Ba4AsCl5 (Immm, no. 71)
functional: r2SCAN+rVV10
mh* along a: 1.4 m_0
hole mass along the b-axis: 13 m_0

Tl2Ra2Cu2HgO8 (I4mm)
functional: DFT-r2SCAN
effective mass of holes in the a–b plane: 1.8 m_0

LiSbSeS (Cc, no. 9)
functional: DFT-r2SCAN
hole mass along the b-axis: 0.072 m_0
hole effective mass along the c axis: 0.17 m_0
hole effective mass perpendicular to the bc plane: 1.5 m_0

Sr3GaHO4 (I4/mcm, no. 140)
functional: DFT-r2SCAN
effective mass of holes in the a–b plane: 1.3 m_0
hole effective mass along the c axis: 1.4 m_0